Calculated properties

r²SCAN run on IrSi on Si(001), with segregated Mg finished: interfacial energy σ = 1.06 J/m2
r²SCAN run on GaAs(100)/TiPt3 interface finished: interfacial energy σ = 0.56 J/m2
r²SCAN run on InAs(100)/AuCu interface finished: interfacial energy σ = 0.53 J/m2
r²SCAN run on Y5Si3 on Si(001), with segregated Zn finished: interfacial energy σ = 0.24 J/m2
r²SCAN run on Sm on 3C-SiC(110) finished: interfacial energy σ = 1.16 J/m2
r²SCAN run on ZnO(0001)/CuS2 interface finished: interfacial energy σ = 0.84 J/m2
r²SCAN run on VNi3 on ZnO(000-1) finished: interfacial energy σ = 0.01 J/m2
r²SCAN run on 3C-SiC(100)/RhPb2 interface finished: interfacial energy σ = 1.06 J/m2
r²SCAN run on Sb on GaAs(001) finished: interfacial energy σ = 0.65 J/m2
r²SCAN run on HfGe2 on InGaAs2(110) finished: interfacial energy σ = 0.67 J/m2
r²SCAN run on InAlAs2(110)/Sb interface finished: interfacial energy σ = 0.63 J/m2
r²SCAN run on IrSi on Si(001), with segregated Ba finished: interfacial energy σ = 1.10 J/m2
r²SCAN run on GaSb(110)/VCoSi interface finished: interfacial energy σ = 1.55 J/m2
r²SCAN run on diamond(111)/Ti2AlC interface finished: interfacial energy σ = 1.08 J/m2
r²SCAN run on ScPd on H-terminated diamond(111) finished: interfacial energy σ = 0.25 J/m2
r²SCAN run on 4H-SiC(0001)/ScZn interface finished: interfacial energy σ = 1.55 J/m2
r²SCAN run on Si(111)/Y5Si3 interface, with B segregation finished: interfacial energy σ = 0.33 J/m2
r²SCAN run on RhSn on 4H-SiC(000-1) finished: interfacial energy σ = 1.29 J/m2
r²SCAN run on TiOs on 3C-SiC(110) finished: interfacial energy σ = 1.87 J/m2
r²SCAN run on CdZnTe2(001)/TaC interface finished: interfacial energy σ = 1.44 J/m2
r²SCAN run on 3C-SiC(100)/TiP interface finished: interfacial energy σ = 2.34 J/m2
r²SCAN run on ZnO(10-10)/Nb3Au interface finished: interfacial energy σ = 0.65 J/m2
r²SCAN run on Ni2Si on InP(001) finished: interfacial energy σ = 1.15 J/m2
r²SCAN run on 3C-SiC(100)/La interface finished: interfacial energy σ = 0.91 J/m2